Simulation summary

gas-phase reaction AsH2(NHMe) → AsH2 + NHMe by a collision-limit estimate on ωB97M(2)//PBE0-D3(BJ) (remark: not checked against measurements) → log10 of an upper bound on the high-pressure rate constant in s⁻¹ (200 °C) -9.7, log10 of an upper bound on the high-pressure rate constant in s⁻¹ (300 °C) -4.8, log10 of an upper bound on the high-pressure rate constant in s⁻¹ (400 °C) -1.4
α-cristobalite SiO2(101) slab bearing 4.9 single silanols (≡Si-OH) per square nanometer of surface, band of the bend of OH bonded to Si (mixed with the motion of the slab's own bonds; Si-O stretch of OH bonded to Si; 8 modes per cell), 1.6 nm² supercell by r²SCAN+rVV10 (remark: not checked against measurements) → infrared intensity (per cell, field normal to the surface) 760 km/mol
the gas-phase dissociative ionization e⁻ + AlMe2(NH3) → AlMe2⁺ + NH3 + 2 e⁻ by r²SCAN-D4//ωB97X-D3(BJ) (remark: not checked against measurements) → thermochemical threshold energy at 0 K 7.14 eV
amorphous In-Ga oxide (In:Ga = 3:1), In atom (bonded to 6 O; 3.90 Å from the defect) at interstitial H (charge +1; as a hydroxyl; nearest metals In at 2.6 Å, In at 2.7 Å, In at 2.8 Å, In at 2.9 Å and In at 3.0 Å) by LAK on r²SCAN geometries (remark: such values missed their lab check, which had only other elements; a learned potential made the glass; includes a lasting rearrangement of the glass) → quadrupole coupling C_Q of ¹¹⁵In -236 MHz